Computed values

With r2SCAN+U, we obtain for tetragonal K₄Mn₃F₁₁ (potassium manganese fluoride) in P4mm, no. 99 a mean atomic volume of 16.0 A^3/atom.

With HSEsol, we obtain for tetragonal AgHg₂InTe₄ (silver mercury indium telluride) in I4̄, no. 82 an E_form of -0.32 eV atom⁻¹.